According to transition-state theory on ωB97M-V//PBE0-D3(BJ), the gas-phase reaction PdCp2 + H2O → PdCp(OH) + CpH (remark: not checked against measurements; the saddle lies below the separated products; a ground state's spin is unsure; the barrier from the reactants' complex may be much higher) has a log10 k$_{eff}$ (s⁻¹) per molecule at 100 Pa co-reactant pressure and 200 °C of -10.6, a log10 k$_{eff}$ (s⁻¹) per molecule at 100 Pa co-reactant pressure and 300 °C of -8.2 and a log10 k$_{eff}$ (s⁻¹) per molecule at 100 Pa co-reactant pressure and 400 °C of -6.5.
At the r²SCAN level, Zn solute atom at an Ir lattice site, coherent TB on (111), in iridium (Fm$\bar{3}$m, no. 225) (remark: not checked against measurements) shows a ΔE$_{seg}$ (site adjacent to the fault plane, nearest position, negative = segregation favored) of -0.170 eV.
At the r²SCAN level, a substitutional Cr impurity at the Ta site (CrTa) in anosovite-type tantalum(V) nitride (Wyckoff position 8f, coordinated by 6 N at 2.09 Å on average) shows a d$_{NN}$(Cr–N) at q = +1 of 1.66 angstrom, a displacement of Cr from the lattice site in charge state +1 of 0.19 angstrom, a d$_{NN}$(Cr–N) at q = -2 of 2.01 angstrom and a displacement of Cr from the lattice site in charge state -2 of 0.08 angstrom.
According to CCSD(T)//ωB97X-D3(BJ), the gas-phase reaction e + MoCl$_2$I → MoClI + Cl⁺ + 2e (remark: not checked against measurements) has a thermochemical threshold at 0 K of 16.79 eV.
According to r2SCAN+rVV10, the surface of amorphous HfO$_2$, initially clean, with HBr adsorbed at an areal density of 5.0 nm⁻² (surface unit cell of 1.20 nm²) (remark: a rebuilt layer, which a real surface needn't reach; from a provisional projection; one patch of a glass that a learned potential made) has a ⟨ICOHP⟩ of intact O–Hf back bonds, before modification, surface O sites taking up 1 added H of -6.03 eV and an avg. ICOHP (O–Hf back bonds, intact), after modification, surface O bound to 1 added H of -3.98 eV.
According to GGA-PBEsol, the band of the rock of NH2 bonded to Si (the lower in wavenumber of 2 such; 2 modes per cell) at the reacting site after the step N-H* + MoCl5 → N-MoCl4* + HCl on β-Si$_3$N$_4$(0001) surface terminated with 6.0 NH$_2$ and 6.0 NH per nm² (1.5 nm² supercell) (remark: not checked against measurements; the product may have lower forms; less sure, as it couples to atoms that were held) has an infrared intensity per cell for polarization perpendicular to the surface of 0.5 km/mol.
According to B3LYP-D4/C-PCM, the aqueous etch step in which H2O, aided by the F⁻ ion, breaks the Si-O bond of the SiO$_2$ model cluster Si(OH)$_3$-OSi(OH)$_3$ (1 M etchant, 3 more waters treated explicitly, associative channel) (remark: this method missed its lab check) has a Gibbs free energy increase at 25 °C between the two points that define the ωB97M-V barrier of 86.2 kJ/mol.
At the HSE06 on r2SCAN geometries level, SiGe (F-43m) with Sn replacing 1.56% of the Ge atoms (3.7×10²⁰ cm⁻³) (ordered alloy supercell, periodic charge-neutral doping, pristine r2SCAN lattice constants, SOC not included) (remark: not checked against measurements) shows an rms electron–defect scattering matrix element of the dopant multiplied by supercell volume Ω, for q = 0.57 Å⁻¹ at 0.04 eV from the conduction band edge of 12 eV Å³.
According to RPBE on rescaled r2SCAN geometries, an extra O atom in amorphous TiSi (in one cell, at the highest saddle of the easiest endless path, with nearby atoms Si 1.70, Ti 2.05, Ti 2.21, Ti 2.44 Å away, without zero-point energy) (remark: not checked against measurements; for H in metallic glasses such barriers are mostly above the measured ones; a learned potential made the glass) has a permeation activation energy (per atom, referenced to gas-phase triplet O$_2$) of -1.43 eV.
According to r²SCAN, F interstitial migration in palladium silicide (P$\bar{6}$2m, no. 189) (at the top of the highest barrier on the 3D diffusion pathway, 1 Si neighboring F) has a partial charge on fluorine from Bader analysis of -0.92 e and a Bader atomic volume of fluorine of 9.3 Å3.
At the ωB97M-V//ωB97X-D3(BJ) level, the gas-phase dissociation Rh(EtCp)(CO)⁺ → Rh(CO) + EtCp⁺ (remark: not checked against measurements; a ground state's spin is unsure) shows a ΔE$_{diss}$(0 K) of 4.25 eV.
At the transition-state theory on rev-vdW-DF2//r2SCAN+rVV10 level, the reaction [C6H17N2Si]* + Ru(EtCp)(NC4H4) → EtCp* + [C6H17N2Si]Ru(NC4H4)* (Ru(EtCp)(NC4H4) = (ethylcyclopentadienyl)(pyrrolyl)ruthenium) at a full inhibitor layer of bis(dimethylamino)dimethylsilane (bound by SiMe2(NMe2)2 → SiC6H17N2* + ½ H2; 1.9 per nm²) on bare ruthenium(0001) (in-plane cell area 1.57 nm², pressure of the gas 10 Pa) (remark: not checked against measurements; from a constrained structure, not a true saddle; the final products' energy is unknown; with estimated vibrations) shows a log10 of the site-normalised net rate (s⁻¹) at 150 °C, parallel reactions not considered of -44.0, a log10 of the site-normalised net rate (s⁻¹) at 250 °C, parallel reactions not considered of -35.9 and a log10 of the site-normalised net rate (s⁻¹) at 350 °C, parallel reactions not considered of -30.3.
At the binary-encounter-Bethe (BEB) theory on Hartree-Fock orbitals with an ωB97M-V threshold level, gaseous Ni(PF3)2 (name: bis(trifluorophosphine)nickel) (remark: not checked against measurements; its ionization threshold is unsure; Hartree-Fock's electronic state may differ from DFT's) shows a 70 eV total electron ionisation (EI) cross-section of 12.1 Å², a 100 eV total electron ionisation (EI) cross-section of 13.2 Å², a 200 eV total electron ionisation (EI) cross-section of 12.6 Å², a 500 eV total electron ionisation (EI) cross-section of 8.67 Å² and a 1000 eV total electron ionisation (EI) cross-section of 5.64 Å².
According to LDA, scandium-doped wurtzite GaN (8.33% of cation sites) ((0001) film with ε$_{xx}$ = ε$_{yy}$ = +1% in the film plane, one Ga$_{44}$Sc$_4$N$_{48}$ SQS supercell, all dipoles reversed together via the layered hexagonal structure) (remark: not checked against measurements) has a polarization reversal barrier of 458.6 meV per formula unit and an E$_{reversed}$ − E$_{initial}$ (dopants fixed in place) of -0.1 meV per formula unit.
According to r2SCAN+rVV10 on rescaled r2SCAN geometries, a H interstitial defect (H$_\text{i}$) in iridium oxide (P4$_2$/mnm, no. 136) (ground-state configuration, H adjacent to 1 O, H$_2$ gas as the H reservoir) (remark: not checked against measurements) has an energy of solution ΔE$_{sol}$ (ZPE not included) of 0.01 eV and a solution energy E$_{sol}$ with r²SCAN ZPE of 0.20 eV.
At the HSE06 (relaxed in HSE06) level, the +2 charge state of the peroxide created when holes self-trap in amorphous In$_2$O$_3$ (remark: a learned potential made the glass; not checked against measurements, and a related check on crystals missed) shows a standard deviation over sites at the top of the valence band of the effective correlation energy U of 0.30 eV.